Simulation summary

| Compound | Case | Functional | Remark | Result |
|---|---|---|---|---|
| amorphous SiO2 with 4.1 OH/nm² | reaction Mo(cht)(CO)3 → Mo(cht)(CO)2* + CO (Mo(cht)(CO)3 = tricarbonyl(cycloheptatriene)molybdenum) at a full inhibitor layer of butylphosphonic acid (bound by BuPO3H2 + OH* → PC4H10O3* + H2O; 3.4 per nm²), cell footprint 1.45 nm², gas pressure set to 10 Pa | transition-state theory on ωB97M-V//r2SCAN+rVV10 | not checked against measurements; from a constrained structure, not a true saddle; one patch of a glass that a learned potential made; the final products' energy is unknown; the slab has a lower form; with estimated vibrations | log10(net TOF / s⁻¹) at 150 °C, without competing reactions -31.4; log10(net TOF / s⁻¹) at 250 °C, without competing reactions -25.7; log10(net TOF / s⁻¹) at 350 °C, without competing reactions -21.7 |
| amorphous HfO2 with 6.7 OH/nm² | reaction OH* + PhCOOH → C7H5O2* + H2O (PhCOOH = benzoic acid), cell footprint 1.19 nm², gas pressure set to 10 Pa | transition-state theory on optB88-vdW//r2SCAN+rVV10 | r2SCAN+rVV10 missed its lab check on sticking probabilities; no saddle was found; one patch of a glass that a learned potential made; other bonds change too; the product can fall back, so it assumes a further step that takes 1 s; with estimated vibrations | log10(net TOF / s⁻¹) at 150 °C, without competing reactions -1.5; log10(net TOF / s⁻¹) at 250 °C, without competing reactions -0.3; log10(net TOF / s⁻¹) at 350 °C, without competing reactions 1.4; log10(net TOF / s⁻¹) at 450 °C, without competing reactions 1.4 |
| amorphous Al2O3 with 7.2 OH/nm² | reaction [CHO2]* + Mo(CO)6 → [CHO2]Mo(CO)5* + CO at a full inhibitor layer of HCOOH (bound by HCOOH + OH* → CHO2* + H2O; 4.5 per nm²), cell footprint 1.11 nm², gas pressure set to 10 Pa | transition-state theory on ωB97M-V//r2SCAN+rVV10 | not checked against measurements; one patch of a glass that a learned potential made; the slab has a lower form; with estimated vibrations | log10(net TOF / s⁻¹) at 150 °C, without competing reactions -9.2; log10(net TOF / s⁻¹) at 250 °C, without competing reactions -7.4; log10(net TOF / s⁻¹) at 350 °C, without competing reactions -6.2 |
| a-Si2N2O with NH2, OH and NH surface densities of 1.7, 3.4 and 3.4 nm⁻² | reaction O-H* + MoOCl4 → O-MoCl4(OH)*, cell footprint 1.18 nm², gas pressure set to 10 Pa | transition-state theory on r2SCAN+rVV10 | this method missed its lab check on sticking probabilities; a higher saddle may lie on the way; its edge-sharing tetrahedra may be unusually reactive; one patch of a glass that a learned potential made; the product can fall back, so it assumes a further step that takes 1 s; the product is barely a minimum; the slab has a lower form; with estimated vibrations | log10(net TOF / s⁻¹) at 150 °C, without competing reactions -9.9; log10(net TOF / s⁻¹) at 250 °C, without competing reactions -10.8; log10(net TOF / s⁻¹) at 350 °C, without competing reactions -11.4; log10(net TOF / s⁻¹) at 450 °C, without competing reactions -11.8 |
| bare copper(111) | reaction SiH3(NiPr2) → C6H16NSi* + H* (by C-H scission; SiH3(NiPr2) = (diisopropylamino)silane) at a full inhibitor layer of aniline (bound by aniline → C6H6N* + ½ H2; 5.4 per nm²), cell footprint 1.48 nm², gas pressure set to 10 Pa | transition-state theory on r2SCAN+rVV10 | not checked against measurements; a surface atom is drawn up, over an unknown barrier; from a constrained structure, not a true saddle; the final products' energy is unknown; with estimated vibrations | log10(net TOF / s⁻¹) at 150 °C, without competing reactions -38.4; log10(net TOF / s⁻¹) at 250 °C, without competing reactions -31.3; log10(net TOF / s⁻¹) at 350 °C, without competing reactions -26.5 |
| amorphous Si3N4 with 4.3 NH2 and 4.3 NH per nm² | reaction [C2H2N3]* + HfCp(NMe2)3 → NMe2* + [C2H2N3]Hf(C5H5)(NMe2)2 (HfCp(NMe2)3 = (cyclopentadienyl)tris(dimethylamido)hafnium) at a full inhibitor layer of 1,2,4-triazole (bound by triazole + NH2* → C2H2N3* + NH3; 3.4 per nm²), 1.16 nm² cell, gas at 10 Pa | transition-state theory on optB88-vdW//r2SCAN+rVV10 | not checked against measurements; from a constrained structure, not a true saddle; its edge-sharing tetrahedra may be unusually reactive; one patch of a glass that a learned potential made; the separated products may be too high; the slab has a lower form; with estimated vibrations | log10(net TOF / s⁻¹) at 150 °C, without competing reactions -6.5; log10(net TOF / s⁻¹) at 250 °C, without competing reactions -6.0; log10(net TOF / s⁻¹) at 350 °C, without competing reactions -5.6 |
| amorphous Ta2O5 with 4.7 OH/nm² | reaction Ru(C6H6)(chd) → Ru(C6H6)* + chd (Ru(C6H6)(chd) = (benzene)(1,3-cyclohexadiene)ruthenium), cell footprint 1.27 nm², gas pressure set to 10 Pa | transition-state theory on r2SCAN+rVV10 | this method missed its lab check on sticking probabilities; a lower path may exist; one patch of a glass that a learned potential made; the saddle may be that of another motion; the slab has a lower form; with estimated vibrations | log10(net TOF / s⁻¹) at 150 °C, without competing reactions -16.6; log10(net TOF / s⁻¹) at 250 °C, without competing reactions -13.7; log10(net TOF / s⁻¹) at 350 °C, without competing reactions -11.7; log10(net TOF / s⁻¹) at 450 °C, without competing reactions -10.3 |
| bare W(110) | reaction PhNMe2 → C8H10N* + H* (by C-H scission; PhNMe2 = N,N-dimethylaniline), 1.13 nm² cell, gas at 10 Pa | transition-state theory on optB88-vdW//r2SCAN+rVV10 | r2SCAN+rVV10 missed its lab check on sticking probabilities | log10(net TOF / s⁻¹) at 150 °C, without competing reactions 3.9; log10(net TOF / s⁻¹) at 250 °C, without competing reactions 4.3; log10(net TOF / s⁻¹) at 350 °C, without competing reactions 4.3; log10(net TOF / s⁻¹) at 450 °C, without competing reactions 4.3 |
| bare ruthenium(0001) | reaction [C2H5S]* + HfCl4 → Cl* + [C2H5S]HfCl3 at a full inhibitor layer of ethanethiol (bound by EtSH → C2H5S* + ½ H2; 6.3 per nm²), less one molecule per cell,, cell footprint 1.57 nm², gas pressure set to 10 Pa | transition-state theory on rev-vdW-DF2//r2SCAN+rVV10 | not checked against measurements; no saddle was found; the products lie above the transition state; with estimated vibrations | log10(net TOF / s⁻¹) at 150 °C, without competing reactions -9.2; log10(net TOF / s⁻¹) at 250 °C, without competing reactions -6.3; log10(net TOF / s⁻¹) at 350 °C, without competing reactions -4.4 |
| clean TiN(100) surface | reaction aniline → NHPh* + H* (by N-H scission, with the H going to the surface's N), cell footprint 1.16 nm², gas pressure set to 10 Pa | transition-state theory on optB88-vdW//r2SCAN+rVV10 | r2SCAN+rVV10 missed its lab check on sticking probabilities; the product can fall back, so it assumes a further step that takes 1 s; with estimated vibrations | log10(net TOF / s⁻¹) at 150 °C, without competing reactions -8.0; log10(net TOF / s⁻¹) at 250 °C, without competing reactions -8.2; log10(net TOF / s⁻¹) at 350 °C, without competing reactions -9.1; log10(net TOF / s⁻¹) at 450 °C, without competing reactions -9.7 |
| amorphous MoO3 with 4.1 OH/nm² (model of the native oxide on Mo) | reaction O-H* + MoO2Cl2 → O-MoOCl2(OH)*, cell footprint 1.46 nm², gas pressure set to 10 Pa | transition-state theory on rev-vdW-DF2//r2SCAN+rVV10 | this method missed its lab check on sticking probabilities; an approximate top, which may be no true saddle; one patch of a glass that a learned potential made; the product can fall back, so it assumes a further step that takes 1 s; with estimated vibrations | log10(net TOF / s⁻¹) at 150 °C, without competing reactions -13.1; log10(net TOF / s⁻¹) at 250 °C, without competing reactions -13.2; log10(net TOF / s⁻¹) at 350 °C, without competing reactions -13.3; log10(net TOF / s⁻¹) at 450 °C, without competing reactions -13.3 |